Calculated properties

Calculations on thortveitite-type Sc2Si2O7 with derived from first-order quasi-harmonic phonons in HSE06 (with r2SCAN's k-mesh correction) yield a thermoelastic relaxation strength at 300 K (HSE06) of 1.50 parts per thousand.
With r2SCAN+rVV10, we obtain for monoclinic SbAsTe3 in C2/m an E_f of -0.1 eV atom⁻¹.
Calculations on orthorhombic MnGe2O6 in Pnnm with r²SCAN yield a K_0 of 253 GPa.
Calculations on orthorhombic BaMgTe2O6 in Cmcm with r²SCAN yield an E_f of -2.0 eV atom⁻¹.